Computed values

amorphous Ga-Zn oxide (Ga:Zn = 1:1), O atom (bonded to 2 Ga and 2 Zn at 1.86 to 2.21 Å), defect-free, quenched sample 3 by r²SCAN (remark: such values missed their lab check; a learned potential made the glass; the sign means little, as η is near 1) → ¹⁷O QCC (C_Q) -2.22 MHz, quadrupolar asymmetry 0.97
amorphous mixed oxide of indium, gallium and zinc in the atomic proportions 1:1:2, O atom (bonded to 2 In and 1 Ga; 2.82 Å from the defect) at interstitial H (charge +1; as a hydroxyl; nearest metals Ga at 2.5 Å, In at 2.6 Å, In at 2.7 Å, Ga at 2.9 Å and Zn at 3.0 Å) by LAK on r2SCAN geometries (remark: such values missed their lab check; a learned potential made the glass) → ¹⁷O QCC (C_Q) 4.94 MHz
Ga-Zn-O in the amorphous phase (Ga:Zn at. ratio 1:5), O atom (bonded to 4 Zn; 3.02 Å from the defect) at an O vacancy holding one H (charge -1; as H on metal; the missing O was bonded to 5 Zn; nearest metals Zn at 2.0 Å, Zn at 2.0 Å, Zn at 2.2 Å, Zn at 2.4 Å and Zn at 2.5 Å) by HSE06 on r2SCAN geometries (remark: such values missed their lab check; a learned potential made the glass; it may ionize in a larger cell; metals trap two of the electrons, and in HSE06 such forms are almost never as stable as charge +1) → ¹⁷O QCC (C_Q) -0.65 MHz
In-Ga-O in the amorphous phase (In:Ga at. ratio 2:1), O atom (bonded to 3 In and 1 Ga; to 2 In and 1 Ga without the defect; 2.85 Å from the defect) at interstitial H (charge -1; as H on metal; nearest metals In at 1.8 Å, Ga at 2.5 Å, Ga at 2.8 Å, Ga at 2.9 Å and Ga at 3.0 Å) by HSE06 on r2SCAN geometries (remark: such values missed their lab check; a learned potential made the glass; usually not the lowest form at this charge; includes a lasting rearrangement of the glass; the sign means little, as η is near 1) → ¹⁷O QCC (C_Q) 3.35 MHz
amorphous Ga$_2$O$_3$, O atom (bonded to 3 Ga; 2.90 Å from the defect) at interstitial H (charge -1; as a hydroxyl; nearest metals Ga at 2.5 Å, Ga at 2.5 Å, Ga at 2.7 Å, Ga at 3.2 Å and Ga at 3.2 Å) by HSE06 on r2SCAN geometries (remark: such values missed their lab check; a learned potential made the glass; metals trap two of the electrons) → ¹⁷O QCC (C_Q) 6.06 MHz
In-Zn-O in the amorphous phase (In:Zn at. ratio 1:2), O atom (bonded to 2 In and 1 Zn; to 2 In and 2 Zn without the defect; 3.09 Å from the defect) at an O vacancy holding one H (charge -1; as H on metal; the missing O was bonded to 2 In and 2 Zn; nearest metals Zn at 1.9 Å, In at 2.1 Å, Zn at 2.4 Å, In at 2.5 Å and Zn at 2.9 Å) by r²SCAN (remark: such values missed their lab check; a learned potential made the glass; it may ionize in a larger cell; metals trap two of the electrons, and in HSE06 such forms are almost never as stable as charge +1; includes a lasting rearrangement of the glass; the sign means little, as η is near 1) → ¹⁷O QCC (C_Q) -2.90 MHz, quadrupolar asymmetry 0.94
In-Ga-O in the amorphous phase (In:Ga at. ratio 1:5), O atom (bonded to 3 Ga at 1.84 to 2.03 Å) (the lower in coupling of 2 such), no defects, quench #3 by r²SCAN (remark: such values missed their lab check; a learned potential made the glass) → ¹⁷O QCC (C_Q) 4.62 MHz, quadrupolar asymmetry 0.09
amorphous mixed oxide of indium, gallium and zinc in the atomic proportions 5:1:6, O atom (bonded to 3 In and 1 Zn; 3.14 Å from the defect) at an O vacancy holding one H (charge +1; as H on metal; the missing O was bonded to 2 In and 2 Zn; nearest metals Zn at 2.0 Å, In at 2.1 Å, In at 2.1 Å, Ga at 3.7 Å and Ga at 3.7 Å) by HSE06 on r2SCAN geometries (remark: such values missed their lab check; a learned potential made the glass; includes a lasting rearrangement of the glass) → ¹⁷O QCC (C_Q) 1.63 MHz